DFT results

At the r²SCAN+rVV10//rev-vdW-DF2 level, Al(C2H5)3 on Al-terminated θ-CuAl2(001) with 4.1 preadsorbed C2H5 per nm² (surface cell area 1.46 nm²) (remark: the same calculation in rev-vdW-DF2 missed its lab check on clean surfaces; the surface itself rearranges; it binds differently on the clean surface) shows a change in adsorbate binding energy from the clean surface (positive = weakened, negative = strengthened) of 0.65 eV. At the DD-PBE0 on HSE06 geometries level, Co_i in GaN (gallium mononitride) (charge +1, spin 1, about C3v symmetry, nucleus: Ga with 4 N at 1.94 to 1.95 Å, 4.06 Å from the atom with the most spin, mean of 3 alike) shows a ⁶⁹Ga quadrupole coupling constant of 7.34 MHz and a net spin within the atom's Voronoi cell of 0.010 electrons. At the r²SCAN level, S_O in baddeleyite-type hafnium(IV) oxide (O site type: 3 × Hf at mean 2.08 Å, spin polarization 0 μB at q = 0 and 1 μB at q = -1) (remark: one charge would lose its carrier to a band; from an extrapolated curve; such barriers missed their lab check, and real ones can be far lower) shows a classical activation energy for electron capture at charge 0, from the CC diagram of 0.17 eV and an E_b (Marcus), electron capture, q = 0 of 0.18 eV. At the TASK level, N on Si's site near the interface of SiO2 on Si(001) (2.8 Å into the Si from interface 1) (remark: one site in one model; includes a wider rearrangement of the stack; the same calculation in HSE06 missed its lab check) shows an E_t − E_v (0/-1), Si of 0.29 eV.